bare W(110) vs. a-Al2O3 (7.2 OH/nm²), initial uptake of tetrakis(dimethylamido)hafnium after the inhibitor acetic acid (100 Pa; a full layer wherever it stays), precursor at 10 Pa by transition-state theory on optB88-vdW//r²SCAN+rVV10 (no better than guessing on published processes) (remark: r2SCAN+rVV10 missed its lab check on sticking probabilities; first steps on ideal surfaces, not a film's selectivity; one patch of a glass that a learned potential made; the slab has a lower form; this approach missed its lab check on selectivity; uptake on Al2O3 is rough; uptake on W(110) is rough) -> log10(R_W(110)/R_Al2O3) for uptake at 150 °C -13.5, log10(R_W(110)/R_Al2O3) for uptake at 250 °C -11.2, log10(R_W(110)/R_Al2O3) for uptake at 350 °C -9.6